First-principles data

InAlP$_{2}$ (space group P3m1) (under biaxial strain of +0.5% in the (0001) plane) was studied in PBE, where its ε$_{⊥}$ (normal to the (0001) plane) equals -0.243 %.